Simulation summary

Formula; Space group; Case; Functional; Remark; Mean electron effective mass [electron masses]
K2CdSiS4; I-42m; -; DFT (r2SCAN); -; 0.38
LuInGa2N4; I-4; -; DFT (r2SCAN); -; 0.21
GePtS2Se2; Imm2; -; DFT-PBEsol; -; 0.34
Ca2Ti2SnSiO10; C2; -; DFT-PBEsol; -; 0.98
ZnTa2O6; Imm2; -; N12; -; 0.80
Ba2CaF6; Immm; -; r2SCAN+D3(BJ)-ATM; -; 0.53
Li2LaInO4; I-42m; -; r2SCAN+D3(BJ)-ATM; -; 0.52
MgZn5S3Se3; P3m1; -; HLE17; -; 0.21
Mg2ZnCdSn2O8; Imm2; -; DFT-PBEsol; -; 0.24
MgZnC2N4; R-3m; SL with (m, n) = (1, 1); DFT-PBEsol; -; 0.85
YScGeO5; C2/c; -; WC; -; 0.45
Rb2OsO2F4; C2/m; -; r2SCAN-L; -; 4.95
RbMg4P2Bi; R-3m; -; DFT (r2SCAN); -; 0.15
Mg2Cd4SeTe5; P3m1; -; r2SCAN-L; -; 0.14
Li3BrICl; Cc; -; DFT (r2SCAN); -; 0.41
SrAg2SiS3Se; P1; -; hybrid DFT (HSE06); -; 0.24
Cu2MnSiS3Te; Cm; -; HISS; "not the ground state; doubtful"; 0.29
Li2MgPbSe3S; P1; -; N12; doubtful; 0.33
Sr2H3Br; P-3m1; -; hybrid DFT (HSE06); doubtful; 0.51
La2Tl2SSe3; P3m1; -; rMGGAC; -; 0.88
SrAl2S2Se2; Cccm; -; DFT (r2SCAN); doubtful; 0.66
CsRb2Na3As2; R-3m; -; DFT (r2SCAN); -; 0.14
BeAl2SiAs4; I-42m; -; DFT-PBEsol; -; 0.35
Mg2Hg2TeSe3; Fmm2; -; DFT-PBEsol; -; 0.07